Computed values

According to DFT (r2SCAN), CaFe$_{2}$B$_{6}$ [Immm, #71] (ISPIN = 1) has a cell volume per atom of 8.7 Å3/atom.

At the r²SCANh level, BaMg7Zn24O32 [P1] shows a computed E$_{g}$^SOC of 2.74 eV, a mass density of 5.16 g/cm3 and an energy above the convex hull of competing phases of 48 meV per atom.

At the DFT (r2SCAN) level, the neutral oxygen vacancy (VO) in Ca$_{3}$Mn$_{2}$Ir$_{2}$O$_{12}$ [P1, #1] (O-rich conditions) shows a formation enthalpy of 2.48 eV.

According to DFT (PBEsol), URuGa [P-62m] has a cell volume per atom of 17.5 Å3/atom.

At the r²SCAN+rVV10 level, CuGaSiSe$_{4}$ [I$\bar{4}$, #82] shows a net magnetization of 0.00 Bohr magnetons per atom.

At the DFT (r2SCAN) level, Sc2CoGeSi [C2/m] shows an average energy of a set of vacancies of 2.01 eV.

At the r²SCAN+rVV10 (on a learned potential's structures, which DFT didn't relax again where its forces were small, with any size correction from that potential's own relaxations) level, magnesite (magnesium carbonate) shows a diffusion barrier of interstitial copper along the most favourable path of 0.741 eV.

According to hybrid DFT (HSE06), Pb2CdBr6 [P-31m] has a computed direct band gap of 3.65 eV.

According to DFT (r2SCAN), the Nb$_{3}$Ni$_{3}$Ga$_{2}$ (113) surface [Cmcm, #63] (ISPIN = 1) has an E$_{surf}$ of 2.05 J m-2.

According to DFT (r2SCAN), delta-TaNi$_{3}$ has a mass density of 12.30 g/cm3, an energy above the convex hull of competing phases of 5 meV per atom and a Fermi-level density of states of 0.59 per eV per atom.

Measurements on La2CdSe4 (Th3P4 type, I-43d) find a density of 6.63 g/cm³. At the r²SCAN+rVV10 level, spinel La$_{2}$CdSe$_{4}$ shows a mass density of 5.23 g/cm3, an energy above the convex hull of competing phases of 124 meV per atom and a cohesive energy E$_{c}$ of 4.71 eV/atom.

At the HSE06+MBD-FI (on r²SCAN+rVV10's structures) level, Na2Sn(OH)6 [R-3] (scheme: MBD-FI, parts: layers) (remark: unreliable with an alkali metal) shows a HSE06 exfoliation energy per unit area with many-body dispersion (MBD-FI) of 36.9 meV/Å^2.